First-principles data

| Compound | Space group | Theory | Remark | Formation energy referenced to the P3m1 phases of Na2CdSTe and Na2CdSSe [meV per atom] |
|---|---|---|---|---|
| Na4Cd2S2TeSe | Cm | DFT (LDA) | doubtful: it includes the strain energy of another functional's geometry | 3.229 |